Simulation summary

[r²SCAN] Li2Zn2InGaP4 [P3m1]: r2SCAN Boltzmann-transport lattice thermal conductivity κ_l along the best-conducting direction at 300 K = 3.97 W/mK
[r²SCAN] Ta2W2B [Cmcm]: net spin moment = 0.00 μ_B/atom
[r²SCAN] Ca2Hf2ON3 [R-3m]: E_f = -2.08 eV/atom
[Boltzmann equation in the hybrid HSE06, with Cr's mass set to 27] Cr2SiO5 [P-1], temperature: 600, mass of: Cr, mass: 27.0 (remark: without scattering by spins): average lattice thermal conductivity at 600 K from the Boltzmann transport equation (HSE06, mass of one element changed) = 16.45 W/mK, κ_L along the highest-κ_L direction with one element's mass modified (BTE, HSE06, 600 K) = 18.53 W/mK, lattice thermal conductivity along the least conductive direction at 600 K (BTE, HSE06, atomic mass of one element changed) = 15.16 W/mK, κ_L,max/κ_L,min at 600 K (HSE06 phonon BTE, mass of one element altered) = 1.22, mean lattice thermal conductivity κ_l at 600 K from HSE06 Boltzmann transport, with all elements monoisotopic and one assigned a different mass = 16.50 W/mK, κ_L along a at 600 K (HSE06 BTE, one element's mass changed) = 15.16 W/mK
[r2SCAN+rVV10] Ag3Sn [Pm-3m]: E_f = 0.03 eV/atom; vs observed: Ag3Sn (Pmmn): formation enthalpy -16.8 kJ/mol, or -0.0435 eV/atom (298 K)
[r²SCAN] Ba2LuAlO5 [P2_1/m]: E_f = -3.36 eV/atom
[r²SCAN] LiY3S4 [Pm-3m]: transparency bandwidth above the lowest plasmon energy = 1.91 eV, width of the photon-energy interval showing hyperbolic behaviour = 0.00 eV, chroma √(a*² + b*²) = 61, L* = 55, colour coordinate a* = 30, CIELAB yellow-blue coordinate b* = 53
[r²SCAN] Ta5GaSn2 [I4/mcm], (110) surface: surface energy σ = 1.90 J/m^2
[r²SCAN] FrPaO3 [Fd-3m]: crystal density = 8.15 g/cc
[r²SCAN] Mn2GeTe4 olivine: shear modulus μ = 19 GPa, Young's modulus = 49 GPa
[Boltzmann equation in r2SCAN+rVV10, with Hg's mass set to 54.9] Rb2Tl2HgMn5Te8 [P21212], temperature: 300, mass of: Hg, mass: 54.9: average phonon linewidth-to-frequency ratio at 300 K from the r2SCAN Boltzmann transport equation with the mass of one element modified = 7.55 %, share of κ_lat due to interband phonon tunnelling at 300 K (r2SCAN, Boltzmann equation, mass substitution on one element) = 53.46 %, r2SCAN BTE 4ph share of heat-carrying phonon scattering at T = 300 K with mass substitution on one element = 23.7 %, κ-weighted median phonon MFP at 300 K with mass substitution on one element (Boltzmann transport, r2SCAN meta-GGA) = 3.2 nm
[HSE] La2NdGa3Al2O12 [I41/acd] (remark: 4f levels left out): computed smallest direct band-gap energy E_g,dir = 5.09 eV, computed SOC-corrected band gap = 5.08 eV